At the mBEEF level, CsRb2AsF6 (R3) (remark: doubtful) shows a reciprocal of the direction-averaged inverse hole effective mass of 2.649 m_0.